{"compound": "bare W(110) slab", "system": "Si2Cl6 adsorbed on a full inhibitor layer of (dimethylamino)trimethylsilane (bound by SiMe3(NMe2) → SiC5H14N* + ½ H2; 2.0 per nm²), less one molecule per cell,, 1.48 nm² cell", "method": "r2SCAN+rVV10", "shortest Cl–W distance between the molecule and the surface (Cl in the molecule, W in the surface) [angstrom]": 3.22, "vertical distance of the precursor's Si above the undisturbed layer's highest heavy atom [angstrom]": -0.2, "net Bader charge of the adsorbed molecule [e]": -0.14}